First-principles data

HSE06+D3 run on C4H8N2O2Se (space group P-1, no. 2), uniaxially strained by -3% along [010] finished: calculated band gap Eg = 3.3 eV
MGGAC run on GaAl3Se6 (space group Cm, no. 8) finished: directional harmonic mean hole mass ⟨1/mh*⟩⁻¹ = 0.673 m₀
DSH run on Sn2GaAlBa2H2 (space group P3m1, no. 156) finished: calculated band gap Eg = 0.9 eV
BLYP run on Au2InBi2 (space group P63/mmc), at 2 GPa finished: mean density of states in a window of roughly ±0.2 eV centred on EF = 0.360 states/eV per atom
DFT-PBEsol run on Ni8Al (space group I4/mmm) finished: ΔEf = -0.2 eV per atom
DFT-PBEsol run on Fe2La2O3S2 (space group I4/mmm, no. 139), uniaxially strained by -1.2% along [110] finished: average volume per atom = 15 Å³/atom
MVS run on AgK2Cs3Sb2 (space group R-3m, no. 166) finished: electron band mass = 0.25 m₀
DFT-r2SCAN run on Pd2Nb3 (space group I4/mmm, no. 139) finished: cell parameter a = 2.792 Å, cell length c = 21.19 Å, ρ_calc = 9.887 g cm⁻³, ⟨dNN⟩ = 2.792 Å; vs measured: Nb0.6Pd0.4 (alloy, α-Mn type, I-43m): density = 10.2 g/cm³
DFT-r2SCAN run on Cu4YCd (space group F-43m, no. 216) finished: mean density of states in a window of roughly ±0.2 eV centred on EF = 0.416 states/eV per atom, G_VRH = 51.92 GPa, isotropic Young's modulus in the Voigt–Reuss–Hill (VRH) scheme = 135.0 GPa, stiffness matrix element C11 = 169.8 GPa, stiffness matrix element C12 = 84.28 GPa, stiffness matrix element C44 = 59.08 GPa
B3LYP run on Cs4RbCuSb2 (space group R-3m), +2% uniaxial strain along [1-100], other dimensions held finished: calculated band gap Eg = 1.5 eV
GW (G0W0@r2SCAN) run on BiMg2KCsSb (space group Aem2, no. 39) finished: calculated lowest direct band-gap energy E_dir = 1.425 eV
WC run on Zr3CN2 (space group P-6m2, no. 187) finished: mean density of states in a window of roughly ±0.4 eV centred on EF = 0.268 states/eV per atom
DFT-r2SCAN run on NiMo5Nb6 (space group Immm, no. 71) finished: cell parameter a = 4.521 Å, b-axis lattice constant = 6.395 Å, cell length c = 13.56 Å, ρ_calc = 9.280 g cm⁻³, ⟨dNN⟩ = 2.754 Å
optB88-vdW run on Hf2Zr2Se7Te (space group Cm) finished: mean density of states in a window of roughly ±0.4 eV centred on EF = 0.161 states/eV per atom
DFT-r2SCAN run on AgPd2La2 (space group Cmmm, no. 65) finished: mean density of states in a window of roughly ±0.2 eV centred on EF = 0.648 states/eV per atom
r2SCAN+D3(BJ) run on C10H6N2O4 (space group P-1, no. 2) (remark: doubtful) finished: min. N–1NN distance = 1.223 Å, longest N–X distance (X = first-shell neighbor) = 1.228 Å
MACE-MPA-0 (machine-learned potential) run on BaBi2 (space group Fd-3m) finished: ΔEf = -0.6 eV per atom
DFT-HSE06 run on TaNaO3 (space group Pm-3m, no. 221), in the NaUO3 lattice finished: calculated lowest direct band-gap energy E_dir = 3.748 eV; vs measured: unstrained TaNaO3 (Pnma): band gap = 3.91 eV
WC run on t-ZrO2, shear strain of +2.25% between the [001] and [110] directions finished: electron band mass = 0.76 m₀
DFT-HSE06 run on Rb3CsS2 (space group P-4m2, no. 115) finished: average volume per atom = 41 Å³/atom
PET-OMat-S (machine-learned potential) run on Cu3AgMo2Ni2 (space group P4mm, no. 99) (remark: without LO-TO splitting) finished: highest-frequency Γ mode without LO–TO splitting = 251 cm^-1
DFT-PBEsol run on SnNi2Sb (space group P-6m2, no. 187), +1.5% (11-20) biaxial strain finished: average volume per atom = 17 Å³/atom
PET-OMAD-S (machine-learned potential) run on MoTaN2 (space group Pmm2, no. 25), Pmm2 atomic arrangement with 33% mixed pairs finished: relative energy vs. the Pmm2 ordering with 17% heteroatomic pairs = -11.41 meV/atom
SCAN run on Sr6AsP2At3 (space group C2/m, no. 12), uniaxially strained by +2% along [100] (remark: doubtful) finished: electron band mass = 0.45 m₀
PBEsol+U+SOC run on U3O8 (space group Cmmm, no. 65), C222 starting geometry finished: magnetic moment per atom = 0.1 μ_B/atom
DFT-PBEsol run on Ni7Fe3 (space group C2/m, no. 12), +1.5% (001) biaxial strain (remark: doubtful: the average over energy may be far from the value at the Fermi level itself, and can even change the other way) finished: mean density of states in a window of roughly ±0.2 eV centred on EF = 0.863 states/eV per atom
sX-LDA run on Ti4IrAl5 (space group P4/mmm) finished: calculated band gap Eg = 0.0 eV
DFT-PBEsol run on Ni2Fe2Mn3 (space group Imm2, no. 44), under 5 GPa pressure (remark: doubtful) finished: mean density of states in a window of roughly ±0.2 eV centred on EF = 1.159 states/eV per atom, spin polarization P close to the Fermi level = 12.92 %, largest local spin magnetic moment μ_spin = 1.848 Bohr magnetons
r2SCAN+D3(BJ) run on α-CO, under 1 GPa pressure finished: average volume per atom = 17 Å³/atom
DFT-r2SCAN run on Sc4As3S (space group Cmmm) finished: mean density of states in a window of roughly ±0.2 eV centred on EF = 0.231 states/eV per atom
DFT-PBEsol run on AlLiO2 (space group P6_3/mmc, no. 194), under 4 GPa pressure finished: directional harmonic mean hole mass ⟨1/mh*⟩⁻¹ = 1.245 m₀
DFT (LDA) run on Zr3S4Te2 (space group P-3m1, no. 164) finished: mean density of states in a window of roughly ±0.2 eV centred on EF = 0.262 states/eV per atom